Calculated properties

Compound & Symmetry & Case & Theory & Remark & Result \\
\hline
wurtzite GaN with Mg on 16.7% of the cation sites and Hf on 16.7% of the cation sites & - & (0001) film at +2% biaxial strain, one quasi-random Ga32Mg8Hf8N48 cell, single domain & r²SCAN+rVV10 & not checked against measurements & C$_{11}$ 267 GPa; C$_{12}$ 114 GPa; C$_{13}$ 106 GPa; C$_{33}$ 206 GPa; C$_{44}$ 87 GPa \\
monoclinic IGZO (InGaZnO$_4$) & No. 10 & Cr$_{Ga}$ defect, Ga and Zn ordered in rows, charge +1, spin 1, about Cs symmetry, nucleus: Cr with 5 O at 1.75 to 2.09 Å, part of the defect and with the most spin & PBEsol on HSE06 geometries & not checked against measurements & C$_Q$(⁵³Cr) 27.6 MHz \\
amorphous Al$_2$O$_3$ with 7.2 OH/nm² & - & reaction O-[C4H12NSi]* + MoCp2H2 → O-MoH(C5H5)2* + [C4H12NSi]H (MoCp2H2 = bis(cyclopentadienyl)dihydridomolybdenum) at a full inhibitor layer of bis(dimethylamino)dimethylsilane (bound by SiMe2(NMe2)2 + H* → SiC4H12N* + C2H7N; 1.8 per nm²), less one molecule per cell,, simulation cell cross-section 1.11 nm² & rev-vdW-DF2//r²SCAN+rVV10 & not checked against measurements; from a constrained structure, not a true saddle; one patch of a glass that a learned potential made; the slab has a lower form & transition-state energy relative to the separated reactants 2.11 eV; activation barrier from the adsorbed state 3.13 eV \\
methyl-terminated amorphous SiO$_2$ with residual OH (2.8 Si-CH$_3$ and 1.4 OH per nm²), a model of SiOCH & - & (diisopropylamino)silane adsorbed, simulation cell cross-section 1.45 nm² & transition-state theory on rev-vdW-DF2//r²SCAN+rVV10 & not checked against measurements; one patch of a glass that a learned potential made; the slab may have a lower form & base-10 logarithm of the rate constant for desorption of the intact molecule in s⁻¹ at 150 °C 11.7 \\
gaseous GeCl2(OtBu) & - & name: (tert-butoxo)dichlorogermanium & ωB97M-V//ωB97X-D3(BJ) & not checked against measurements; the ion is at best metastable & adiabatic ionization energy (AIE) 7.71 eV \\
gaseous NbF2Cl & - & name: chlorodifluoroniobium & binary-encounter-Bethe (BEB) theory on Hartree-Fock orbitals with an ωB97M-V threshold & not checked against measurements; Hartree-Fock's electronic state may differ from DFT's & 10 eV total electron ionisation (EI) cross-section 0.0952 Å²; 12 eV total electron ionisation (EI) cross-section 0.310 Å²; 15 eV total electron ionisation (EI) cross-section 1.06 Å²; 20 eV total electron ionisation (EI) cross-section 2.72 Å²; 30 eV total electron ionisation (EI) cross-section 5.48 Å²; 50 eV total electron ionisation (EI) cross-section 7.91 Å² \\
amorphous ternary oxide containing indium and gallium in a mole ratio of 1 to 5 & - & Ga atom (bonded to 6 O; 3.66 Å from the defect) at an O vacancy holding one H (charge -1; as H on metal; the missing O was bonded to 1 In and 3 Ga; nearest metals Ga at 1.5 Å, Ga at 2.1 Å, Ga at 2.1 Å, In at 2.3 Å and In at 3.5 Å) & DFT-r2SCAN & not checked against measurements; a learned potential made the glass; metals trap two of the electrons, and in HSE06 such forms are almost never as stable as charge +1; without the cell's charged background, about 0.2 eV higher per unit of positive charge; with the core hole its sign may differ & initial-state gallium 1s core-electron binding energy minus its mean value in the film without defects -0.51 eV; defect-induced initial-state shift in the Ga 1s binding energy of the same atom -0.12 eV \\
amorphous In-Ga-Zn oxide (In:Ga:Zn = 3:1:1) & - & In atom (with a share of the trapped electrons; neighbours O at 2.17, 2.19, 2.22 and 2.28 Å; nearest metal In at 2.80 Å; 1.95 Å from the defect) at an O vacancy (charge 0; the missing O was bonded to 3 In; nearest metals In at 1.7 Å, In at 2.0 Å, In at 2.6 Å, Zn at 3.3 Å and In at 3.6 Å) & DFT-r2SCAN & a learned potential made the glass & change in atomic-sphere s occupancy Δn$_s$ (same atom, with the defect minus without) 0.11 \\